Simulation summary

Calculations on Bi2Sb2S3Te3 (P2/m) with TPSS (remark: doubtful: the gap is so narrow that the bands may be crossed or inverted) yield a computed minimum direct band gap of 0.085 eV.
With DFT-r2SCAN, we obtain for Ga2Al2PAs3 (P3m1) (+2% strain applied along the [0001] axis) a volume per atom of 23 Å3/atom.
Calculations on Fe3B (I-42m) (ε_biax = -3.6% in the (100) plane, all other strains zero) with DFT-PBEsol yield a mean density of states in a window of roughly ±0.4 eV centred on E_F of 1.017 states/eV per atom, a spin polarization near E_F of 6.24 %, a largest local spin magnetic moment μ_spin of 1.592 Bohr magnetons, a total energy per atom referenced to zero strain of 44.25 meV per atom and an average in-plane stress (σ_xx + σ_yy)/2 (tensile > 0) of -23.72 GPa.
With DFT-PBEsol, we obtain for Cs6AgAuSe2 (P-6m2) a volume per atom of 54 Å3/atom.
With HSE03+SOC, we obtain for Y2Ag2MgGa2 (P1) (Cm order) a mean density of states in a window of roughly ±0.4 eV centred on E_F of 0.499 states/eV per atom.
Calculations on TaCr3Al2C2 (P3m1) with DFT-PBEsol yield a frequency of the lowest Γ-point optical mode (negative values denote imaginary frequencies) of 87.64 cm-1.
Calculations on GdRhGa (P-62m) with OFR2 yield a mean density of states in a window of roughly ±0.2 eV centred on E_F of 0.641 states/eV per atom, a spin polarization near E_F of -4.62 % and a largest local spin magnetic moment μ_spin of 6.680 Bohr magnetons.
With B1WC, we obtain for NdBr3 (Cmcm) a magnetic moment per atom of 0.8 μ_B/atom.